First-principles data

monoclinic Hf0.5Zr0.5O2, space group P21/c, doped with scandium (6.25% of cation sites) and containing 1.56% compensating oxygen vacancies, on a (001) polar-phase template at +1% epitaxial strain, in its own energetically favored orientation, one Hf15Zr15Sc2O63 quasirandom configuration / r2SCAN+rVV10 (remark: not checked against measurements) / mean static permittivity (at fixed strain): 18.8 / static permittivity normal to the film (at fixed strain, with its long axis along the film's normal and its twofold axis in the film's plane): 15.8 / mean optical permittivity: 4.71 / lowest principal static permittivity (at fixed strain): 15.5 / middle principal static permittivity (at fixed strain): 20.3 / highest principal static permittivity (at fixed strain): 20.6
dissociation of SiH3I* into SiH2I* and H* on the Si-terminated TiSi(210) surface (lattice parameters b < c < a) / harmonic transition-state theory on r2SCAN+rVV10//rev-vdW-DF2 (remark: the same calculation in rev-vdW-DF2 missed its lab check on barriers; it probably has a faster way to split) / log10 of the forward rate constant in s⁻¹ (200 °C): 11.4 / log10 of the forward rate constant in s⁻¹ (300 °C): 11.7 / log10 of the forward rate constant in s⁻¹ (400 °C): 12.0 / log10 of the backward rate constant in s⁻¹ (300 °C, per site at unit coverages): 11.9 / log10 of the reaction probability per collision from the gas (300 °C): 0.0
rutile SnO2 (P42/mnm), Ga on Sn's site, charge +1, spin 1, about C2v symmetry, nucleus: Ga with 6 O at 1.90 to 2.21 Å, part of the defect, 2.21 Å from the atom with the most spin / DFT-HSE06 (remark: the isotropic part lacks core polarization) / principal ⁶⁹Ga hyperfine value (smallest in size): -25.8 MHz / principal ⁶⁹Ga hyperfine value (middle in size): -27.1 MHz / principal ⁶⁹Ga hyperfine value (largest in size): -28.2 MHz
amorphous In-Ga-Zn oxide (In:Ga:Zn = 2:1:2), Ga atom (bonded to 4 O; 2.58 Å from the defect) at an O vacancy (charge +2; the missing O was bonded to 1 In and 2 Ga; nearest metals Ga at 2.6 Å, In at 2.7 Å, Ga at 2.8 Å, Zn at 3.3 Å and Ga at 3.3 Å) / LAK on r2SCAN geometries (remark: such values missed their lab check; a learned potential made the glass) / quadrupole coupling C_Q of ⁷¹Ga: 38.6 MHz
β-Si3N4, substitutional palladium on the silicon site, net spin moment: 2 μB for charge 0, 3 μB for charge -1 / DD-r2SCAN (remark: the spin is unsure; such values missed their lab check) / emission width at 0 K (electron capture at charge 0): 0.53 eV / emission width at 0 K (hole capture at charge -1): 0.46 eV
addition channel of the gas-phase MoOCl4 + CH3OH reaction leading to Mo(CH3O)(OH)Cl4 / PBE0-D3(BJ)//ωB97X-D3(BJ) (remark: not checked against measurements) / reaction enthalpy at 298 K: 4.3 kJ/mol
Ge(001)-2x1:H, reaction Si (second layer) + Ge (top layer) → Si (top layer) + Ge (second layer) (direct exchange between the top two layers; the two bonded atoms swap places directly, with no adatom or vacancy to help), slab model with a 2.56 nm² lateral cell / RPBE//r2SCAN+rVV10 (remark: not checked against measurements) / reaction energy: -0.12 eV
isolated system of one neutral chlorine atom and one neutral iodine atom, lowest electronic state found, classical scattering, repulsive part of the potential, vs. center-of-mass energy / scalar-relativistic ωB97M-V (remark: not checked against measurements) / momentum-transfer cross section (at 100 eV): 4.71 Å² / momentum-transfer cross section (at 300 eV): 2.81 Å² / momentum-transfer cross section (at 1000 eV): 1.40 Å² / momentum-transfer cross section (at 3000 eV): 0.673 Å²
CdS (P6_3mc), beryllium on a cadmium site at an I2-type (0001) stacking fault, charge state 0 / PBEsol on r2SCAN geometries (remark: not checked against measurements) / segregation energy (on the site nearest the fault plane, negative if bound): -0.007 eV / segregation energy (on the lowest site near the fault, negative if bound): -0.017 eV
amorphous 5:1:6 indium-gallium-zinc oxide, hydroxyl's O at interstitial H (charge -1; with two electrons trapped on metals) / HSE06 ΔSCF on r2SCAN geometries (remark: a learned potential made the glass; without the cell's charged background, about 0.2 eV higher per unit of positive charge; most sites may ionize in a larger cell; some sites aren't minima in HSE06; most sites include a lasting rearrangement of the glass; most sites are probably less stable than at charge +1) / core-level O 1s binding-energy shift (relative to its element's mean in the defect-free film, mean over 16 sites): 1.10 eV / core-level O 1s binding-energy shift (relative to its element's mean in the defect-free film, lowest of 16 sites): 0.28 eV / core-level O 1s binding-energy shift (relative to its element's mean in the defect-free film, highest of 16 sites): 2.45 eV / core-level O 1s binding-energy shift (relative to its element's mean in the defect-free film, mean over the 4 sites where it's bonded to 2 In and 1 Zn): 1.28 eV / core-level O 1s binding-energy shift (relative to its element's mean in the defect-free film, mean over the 5 sites where it's bonded to 1 In and 1 Zn): 0.53 eV / core-level O 1s binding-energy shift (relative to its element's mean in the defect-free film, mean over the 4 sites where it's bonded to 1 In and 2 Zn): 1.73 eV
aqueous cleavage of the Zn-O bond of Zn(OH)(H2O)2-OZn(OH)(H2O)2 (a cluster model of an oxide of In, Ga, Zn or Sn, such as IGZO or ITO) by water, neat H₂O, hydrolytic route, 3 added explicit H₂O / PBE0-D3(BJ)/SMD//B3LYP-D4 (remark: this method missed its lab check; the change with temperature is unreliable; the metal has fewer neighbors than in many solids, so may react far more easily than its film; the metal may hold too few waters; ωB97M-V's barriers on metals are below measured ones; forms with a further bridge, which can be much lower, were left out) / log10 of the Eyring rate per bond in s⁻¹ (80 °C, in pure water): 7.0 / log10 of the Eyring rate per bond in s⁻¹ (160 °C, in pure water): 7.4
LaPd2Si2 (I4/mmm), geometry optimized at the r²SCAN level / LAK + Boltzmann transport with a constant relaxation time (remark: the same calculation in r2SCAN missed its lab check on Hall coefficients for a constant mean free path) / ordinary weak-field Hall coefficient at 295 K (negative if electron-like) (field along a): 1.30 ×10⁻¹⁰ m³/C / ordinary weak-field Hall coefficient at 295 K (negative if electron-like) (field along c): -2.04 ×10⁻¹⁰ m³/C / ordinary weak-field Hall coefficient at 295 K (negative if electron-like) (averaged over directions): 0.186 ×10⁻¹⁰ m³/C